* MoSi₂(101) [I4/mmm] on top of TaB₂(101̄1) [P6/mmm]: r2SCAN+rVV10 work of separation 3.73 J/m², shortest distance across 2.04 Å, contact potential 0.605 eV